- orthorhombic lanthanum vanadite: DFT-r2SCAN incompressibility 180 GPa